DFT results

A Ni-for-Cr substitution (NiCr) in CrTiN$_2$ (space group P4/mmm) (1 in 8) was studied in r2SCAN, where its density of states within about 0.4 eV of the Fermi level equals 0.325 states/eV per atom, its spin polarisation near the Fermi level equals -30.06 % and its largest spin moment on one atom equals 2.768 μB. Within PBE, an O-for-N substitution (ON) (site 1 of 2) in Zr$_2$HfN$_3$ (space group C2/m) (16.7% O) is found to have a density of states within about 0.4 eV of the Fermi level of 0.331 states/eV per atom. Within LDA, a Bi-for-Ti substitution (BiTi) in zinc orthotitanate (space group P4$_3$22) (1 in 4) is found to have a calculated gap between filled and empty levels of 0.000 eV. Within HSE06@PBE, ordered Mg$_{0.5}$Zn$_{0.5}$F$_2$(100) surface (space group Cmmm) (6.7 Å film) is found to have a calculated band gap of 6.65 eV. SnVO$_4$(100) surface (space group Cmmm) (13.0 Å film) was studied in PW91, where its electron affinity equals 6.32 eV. A neutral Al-site vacancy (VAl) in ordered Ga$_{1.5}$Al$_{0.5}$O$_3$ (space group Cm) (40-atom cell) was studied in PBEsol, where its mean outward shift of the defect site's first shell of neighbours equals 0.241 Å and its largest shift of a host atom equals 0.463 Å. Within HSE06@PBE, the (11-20) surface of CuPt-ordered GaAlAs2 (space group R3m) (12.2 Å film) is found to have a calculated smallest direct gap of 1.954 eV. A neutral Zr-site vacancy (VZr) in Zr$_2$PbMgS$_6$ (space group Pm) (30-atom cell, from the pure elements) was studied in PET-MAD-S 1.6 (machine-learned potential), where its formation energy equals 5.07 eV.